Simulation summary

compound  space group  system  theory  remark  weakest principal silicon-29 hyperfine coupling [MHz]  intermediate-magnitude principal value of the ²⁹Si hyperfine tensor [MHz]  largest-magnitude principal value of the ²⁹Si hyperfine tensor [MHz]
4H-silicon carbide  P63mc, #186  Ag incorporated on the Si sublattice, 4H polytype, charge -2, spin 1/2, on the hexagonal site of Si, about C1 symmetry, nucleus: Si with 4 C at 1.83 to 1.90 Å, 4.94 Å from the atom with the most spin  DFT-HSE06  rough, as it's sensitive to the k-mesh; the isotropic part lacks core polarization  15.7  18.0  18.5